compound  case  theory  remark  C_Q (e²qQ/h) of ¹⁷O [MHz]  electric field gradient asymmetry parameter
InGaZnO₄ in a low-density amorphous state at 5.24 g/cm³  O atom (neighbours Ga at 1.87 Å (which has 3 O), In at 2.11 Å (4 O), In at 2.22 Å (4 O); 2.26 Å from the defect) at an O vacancy holding one H (charge +1; as H on metal; the missing O was bonded to 1 In, 1 Ga and 1 Zn; nearest metals Ga at 1.6 Å, Zn at 2.1 Å, In at 2.5 Å, Zn at 3.0 Å and In at 3.6 Å)  LAK on r2SCAN geometries  such values missed their lab check; a learned potential made the glass; the sign means little, as η is near 1  -3.49  0.85